Within r²SCAN+rVV10, K2LiScCl6 (#14) is found to have a computed minimum direct band gap of 4.39 eV.
Within r²SCAN, DySnF7 (#4) (remark: 4f levels left out) is found to have a computed minimum direct band gap of 6.01 eV, a computed band gap including spin-orbit coupling of 6.01 eV and a computed direct gap Eg,dir with spin-orbit coupling included of 6.01 eV.
Cr4O2SeS (#6) was studied in HSE, where its computed minimum direct band gap equals 2.10 eV.
CsNiPdF5 (#74) was studied in HSE, where its computed minimum direct band gap equals 2.98 eV.
Within HSE, K3YU2S6 (#12) is found to have a computed minimum direct band gap of 0.72 eV.
Ca2ScRuO6 (#14) was studied in HSE, where its computed minimum direct band gap equals 2.47 eV.
Li2AgIrF8 (#65) was studied in HSE, where its computed minimum direct band gap equals 1.78 eV.
Cs3P2Cl9 (#164) was studied in r²SCAN+rVV10, where its computed minimum direct band gap equals 2.21 eV.